Formula  Space group  Case  Method  Remark  Result  experimental value
AlRhCu  Pmmm, no. 47  -  PET-OMat-S (machine-learned potential)  -  bulk modulus B_0 124 GPa  -
MoRe2O9  P4/mmm, no. 123  -  DFT-PBE  -  ρ_calc 6.173 g/cm³; average nearest-neighbor distance 1.890 angstrom; a-axis lattice constant 3.799 angstrom; unit-cell parameter c 11.41 angstrom; average distance from the Re site to its 6 nearest neighbors 1.896 angstrom  -
CuAl  P-1, no. 2  +1% axial strain in the [001] direction  DFT-r2SCAN  -  longest Al–neighbour distance in the first coordination sphere 3.043 angstrom; mean lateral strain ε_lat -0.245 %  -
NbTaLi2O6  R3, no. 146  -  PBEsol0  -  calculated smallest direct gap 5.740 eV  -
InGa5N6  R3, no. 146  -  DFT-PBEsol  -  directional harmonic mean hole mass ⟨1/m_h*⟩⁻¹ 0.373 m_0  -
CdAl  R-3m  -  DFT-PBE  -  DOS near E_F (about ±0.2 eV) 0.359 states/eV per atom  -
FePt  Pm-3m, no. 221  at the lattice parameters of CoFe  DFT-PBE  without LO-TO splitting  highest-frequency Γ mode without LO–TO splitting 282 1/cm  -
Al2Zn3Ge3N8  Cmm2, no. 35  at a pressure of 7.5 GPa  DFT-PBEsol  -  a-axis lattice constant 6.305 angstrom; b lattice parameter 6.313 angstrom; unit-cell parameter c 8.724 angstrom; ρ_calc 5.548 g/cm³; average nearest-neighbor distance 1.836 angstrom; distance from nitrogen to the closest atom in its first coordination shell 1.773 angstrom  -
HgCdSTe  P3m1, no. 156  -1.5% (0001) biaxial strain  DFT-PBE  -  lowest q = 0 optical phonon frequency ν_opt (minus sign if imaginary) 21.82 1/cm  -
tausonite (strontium titanate)  -  +1.6% uniaxial deformation along [111], cell otherwise fixed  GW (G0W0 from PBE)  -  calculated band-gap energy 3.22 eV  unstrained SrTiO3 (perovskite, Pm-3m): band gap 3.3 eV
PbBr2  Cmce  +1% biaxial strain in the (001) plane  rev-vdW-DF2  without LO-TO splitting  highest-frequency Γ mode without LO–TO splitting 141 1/cm  -
Ti2Nb3VN6  P3m1  -  SevenNet-l3i5 (machine-learned potential)  -  volume 10.2 Å^3/atom  -